Simulation summary

When KSbSn (P6_3mc) is calculated with derived from G0W0 from r2SCAN (with r2SCAN's spin-orbit coupling added), the calculated distance of the quasiparticle gap (G₀W₀ with SOC) from 1.7 eV is 0.85 eV. We ran derived from G0W0 from r2SCAN (with r2SCAN's spin-orbit coupling added) on anti-Ruddlesden–Popper As2Ba4O (I4/mmm) and found that its calculated distance of the quasiparticle gap (G₀W₀ with SOC) from 1.7 eV is 0.16 eV. We ran derived from G0W0 from r2SCAN (with r2SCAN's spin-orbit coupling added) on chalcopyrite P2SnZn (I-42d) and found that its calculated distance of the quasiparticle gap (G₀W₀ with SOC) from 1.7 eV is 0.06 eV. We ran derived from G0W0 from r2SCAN (with r2SCAN's spin-orbit coupling added) on SrHgTeS (Cmc21) and found that its calculated distance of the quasiparticle gap (G₀W₀ with SOC) from 1.7 eV is 0.23 eV. When chalcopyrite CdP2Sn (I-42d) is calculated with derived from G0W0 from r2SCAN (with r2SCAN's spin-orbit coupling added), the calculated distance of the quasiparticle gap (G₀W₀ with SOC) from 1.7 eV is 0.53 eV.